ωB97M-V/SMD//B3LYP-D4 predicts that the aqueous cleavage of the Sc-N bond of Sc(OH)2(H2O)-NHSc(OH)2(H2O) (a cluster model of ScN) by HF (3 further explicit waters, etchant at 1 mol/L, a path on which the metal first binds the new group) (remark: this method missed its lab check; the change with temperature is unreliable; the metal has fewer neighbors than in many solids, so may react far more easily than its film; the metal may hold too few waters; ωB97M-V's barriers on metals are below measured ones; forms with a further bridge, which can be much lower, were left out) has a Gibbs energy barrier at 80 °C (largest rise from the reactants or any minimum reached first) of 68.4 kJ/mol and a log10 of the Eyring rate per bond in s⁻¹ (80 °C, 1 mol/L of etchant) of 2.8.
transition-state theory on ωB97M-V//r2SCAN+rVV10 gives tricarbonyl(2,3-dimethylbutadiene)ruthenium adsorbed on a full inhibitor layer of acetic acid (bound by AcOH + OH* → C2H3O2* + H2O; 3.4 per nm²), less one molecule per cell, on OH-terminated amorphous SiO₂ (4.1 OH nm⁻²) (supercell area 1.45 nm², p_gas = 10 Pa) (remark: not checked against measurements; one patch of a glass that a learned potential made; the slab has a lower form; with estimated vibrations) a log10 of the equilibrium fractional coverage by the intact molecule, ignoring reactions (250 °C) of -7.9.
r2SCAN-D4//PBE0-D3(BJ) gives the gas-phase reaction Mg(OMe)2 + NH3 → Mg(NH2)(OMe) + MeOH (remark: not checked against measurements; the saddle lies below the separated products; the reactants first form a complex; the barrier from the reactants' complex may be much higher) an activation enthalpy at 298 K (one step, from separated reactants) of -41.7 kJ/mol.
DFT-r2SCAN predicts that H at an interstitial site in amorphous In-Ga-Zn oxide (In:Ga:Zn = 2:2:1 at. ratio) (q = +1, hydroxyl, r(O–Zn) = 1.99 Å, r(O–In) = 2.15 Å, r(H···O) = 1.7 Å for the next-nearest O) (remark: a learned potential made the glass; this method's wavenumbers just missed their lab check) has a harmonic O-H stretch wavenumber of 3273 cm-1, a O-H bond length of 0.986 Å and a Bader charge of H of 0.61 e.